First-principles data

With RPBE on r²SCAN geometries, we obtain for solute Pt atoms in palladium silicide (space group No. 189) (rich limits set by the pure elements or spontaneous vacancies, ignoring other compounds) (remark: the same calculation in r2SCAN missed its lab check) an equilibrium activation energy of diffusion by Pd vacancies, from its most stable site (Pd-rich) of 2.51 eV and an equilibrium activation energy of diffusion by Pd vacancies, from its most stable site (Si-rich) of 1.33 eV.